Calculated properties

Crystal & Space group & Case & Method & Remark & Result \\
\hline
hexagonal H₃LaO₃ & - & neutral V(La) center, 28-atom host supercell, chemical potentials taken from the elemental phases & r²SCAN & - & ΔEf 15.24 eV \\
RuZn3 & - & (100) film, about 7 Å thick, with Cd for the outermost Zn & GGA-PBEsol & - & magnetization M 0.06 Bohr magnetons per atom \\
HfPo & #225 & (001) surface, 11.9 Å thin film & PBEsol+SOC & - & work function Φ 3.54 eV \\
BaCsH₆Ir & #216 & (110) surface, 8.8 Å thin film & r²SCAN & - & VBM depth below vacuum 4.19 eV \\
marrite (AgAsPbS₃) & - & P(S) center (3-fold site), 1-in-12 replacement & r2SCAN+rVV10 & - & computed largest Eg near the Fermi energy 1.076 eV; computed HOMO-LUMO gap 0.000 eV \\
ZrIrCu & Cmcm & (100) surface, 8.4 Å film & r²SCAN & - & average nearest-neighbour interatomic distance 2.587 angstrom; extent of the slab's atomic coordinates along the surface normal 6.260 angstrom; closest atom–atom distance 2.547 angstrom \\
As₃CaRh₄ & #123 & P(As) center (8-fold site), 1-in-12 replacement & r²SCAN & - & unit-cell parameter a 4.068 angstrom; c lattice constant 8.118 angstrom; average distance from the dopant site to its 8 nearest neighbors 2.431 angstrom; ΔV_atom/V_atom -0.865 % \\
CaSb2 & Fddd & Bi substituting for Sb (next to 4 Ca and 8 Sb), 1 in 16 & MACE-MPA-0 (machine-learned potential) & - & substitutional energy 0.09 eV \\
Ga6P4AsSb & Pm & neutral Sb-on-Ga antisite (site 1 of 6), 24-atom cell, from the pure elements & GGA-PBEsol & doubtful & ΔEf 2.40 eV \\
GdCuOSe & P4/nmm & Sb substituting for Se, 1 in 8 & r²SCAN & - & computed largest Eg near the Fermi energy 1.291 eV; computed HOMO-LUMO gap 0.000 eV \\
B₃CsH₈ & #63 & neutral V(Cs) center, 72-atom supercell & HLE17 & - & M_tot per cell 1 μB; largest single-site spin moment (m_max) 0.277 μB \\
Al₄As₅Ga₂Sb & #8 & Si(As) center (site 2 of 5), 1-in-15 replacement & GGA-PBEsol & - & computed largest Eg near the Fermi energy 0.722 eV; computed HOMO-LUMO gap 0.000 eV \\